Within GFN1-xTB (tight binding), ordered Ga₀.₆Al₀.₄P₀.₈Sb₀.₂ (R3m, rhombohedral) is found to have a shear modulus (Hill average) of 26.42 GPa, a Young's modulus (Hill average) of 70.00 GPa, an elastic constant C11 of 103.9 GPa, an elastic constant C12 of 58.09 GPa, an elastic constant C13 of 36.49 GPa and an elastic constant C33 of 129.8 GPa.
Within PBEsol, Sr2AgO2Cl (R-3m) is found to have a long-wavelength refractive index (mean over directions) of 1.949 and a birefringence (extraordinary less ordinary index) of -0.057.
the copper zinc tin oxide Cu₂ZnSnO₄ (C2/m, monoclinic) was studied in rigid-ion Morse (force field) (remark: without LO-TO splitting), where its highest zone-center phonon equals 851 cm-1.
Within PET-OMAD-S (machine-learned potential), Ca2Ga3Al (Cm) is found to have a shear modulus (Hill average) of 32.33 GPa, a Young's modulus (Hill average) of 80.17 GPa, a Poisson's ratio (Hill average) of 0.240, a longitudinal speed of sound in a polycrystal of 4.729 km/s, a transverse speed of sound in a polycrystal of 2.766 km/s and an elastic Debye temperature of 332.5 K.
Within PET-OMat-S (machine-learned potential), the aluminum platinum phosphide AlPt₅P (P4/mmm, tetragonal) (remark: without LO-TO splitting) is found to have a highest zone-center phonon of 343 cm-1.
intermetallic LuMo₅ (P4/mmm, tetragonal) (-0.5% [100] uniaxial strain) was studied in r²SCAN, where its lattice constant c equals 10.08 Å, its density equals 10.71 g/cm³, its mean distance to the nearest neighbour equals 2.745 Å, its shortest distance from Mo to its first shell of neighbours equals 2.682 Å, its longest distance from Mo to its first shell of neighbours equals 3.184 Å and its mean transverse strain equals 0.140 %.
intermetallic Ta₂AlCo₅ (C222, orthorhombic) was studied in PBEsol, where its volume equals 12.2 Å³/atom.
Within LDA, CsCl-type CoSi (Pm-3m) (+0.5% uniaxial strain along [001]) is found to have a density of states within about 0.2 eV of the Fermi level of 0.883 states/eV per atom, a mean Fermi velocity of 2.621 10⁵ m/s, a spin polarisation near the Fermi level of -52.08 %, a largest spin moment on one atom of 0.462 μB, an energy relative to the unstrained cell of -0.132 meV/atom and a uniaxial stress, positive in tension of -0.427 GPa.